Simulation summary

Task: estimate the vdW-DF2 result for Y2InN (space group P63/mmc).
Answer: density of states within about 0.2 eV of the Fermi level 0.573 states/eV per atom

Q: What does r2SCAN+SOC give for CuPtRhNb (space group No. 119)?
A: The density of states within about 0.2 eV of the Fermi level is 0.407 states/eV per atom and the mean Fermi velocity is 5.720 10⁵ m/s.